PBEsol ΔSCF on r2SCAN+rVV10 geometries run on α-cristobalite SiO2(101) with 4.9 Q³ silanols/nm², Ge atom (in C10H28GeO2SbSi2; bonded to 2 O and Sb, and to O of the surface) of the adsorbed product of the step O-Ge(OEt)3* + Sb(SiMe3)3 → O-Ge(OEt)2(Sb(SiMe3)2)* + SiMe3(OEt) (earlier: Ge(OEt)4 binds at O-H and loses OEt as EtOH), coverage 0.61 per nm² (remark: not checked against measurements; a 3p hole stands in for the 3d one; the product may have lower forms; less sure, as electrons probably drifted into a level that the hole pulls down) finished: core-level Ge 3d5/2 binding-energy shift (relative to Ge bonded to 4 O in gaseous Ge(OEt)4) = -0.11 eV